{"compound": "gaseous RuBr", "system": "name: ruthenium monobromide", "method": "binary-encounter-Bethe (BEB) theory on Hartree-Fock orbitals with an ωB97M-V threshold", "remark": "not checked against measurements; its ionization threshold is unsure; Hartree-Fock's electronic state may differ from DFT's", "total electron-impact ionization cross section at 70 eV [Å²]": 10.6, "total electron-impact ionization cross section at 100 eV [Å²]": 10.0, "total electron-impact ionization cross section at 200 eV [Å²]": 7.78, "total electron-impact ionization cross section at 500 eV [Å²]": 4.52, "total electron-impact ionization cross section at 1000 eV [Å²]": 2.73}
{"compound": "gaseous RuO3F2", "system": "name: difluorotrioxoruthenium", "method": "ωB97M-V//ωB97X-D3(BJ)", "remark": "not checked against measurements; spin-contaminated", "vertical ionization energy [eV]": 13.07, "anion vertical detachment energy [eV]": 5.35}
{"compound": "Si(100)-(2×1):Cl with one Cl per dimer atom", "system": "inhibitor layer of butanethiol (bound by BuSH + Cl* → C4H9S* + HCl), 1.18 nm² surface unit cell", "method": "HSE06-D3(BJ)//r2SCAN+rVV10", "remark": "r2SCAN+rVV10 missed its lab check on layers' densities and losses; the full layer is unfavourable at 200 °C and 100 Pa; this layer may not form", "saturation coverage (until sites run out or further molecules gain over 0.5 eV less than the first) [molecules per nm²]": 6.8}
{"compound": "gaseous CuH2⁻", "system": "singlet, anion of: copper dihydride", "method": "ωB97X-D3(BJ)", "harmonic wavenumber (mode 1 of 4 in ascending order) [cm-1]": 629, "harmonic wavenumber (mode 2 of 4 in ascending order) [cm-1]": 629, "harmonic wavenumber (mode 3 of 4 in ascending order) [cm-1]": 1466, "harmonic wavenumber (mode 4 of 4 in ascending order) [cm-1]": 1605}